Calculated properties

PaZrBr5 (P21/m)
functional: r²SCAN+rVV10
Pa-projected spin moment magnitude from a calculation with spin-orbit coupling: 1.31 μB
net spin moment μ_S from a spin-orbit calculation: 1.85 μB per formula unit

MnPt12Sn3 (P4/mmm)
functional: r²SCAN
Mn-projected spin moment magnitude from a calculation with spin-orbit coupling: 4.17 μB
net spin moment μ_S from a spin-orbit calculation: 5.20 μB per formula unit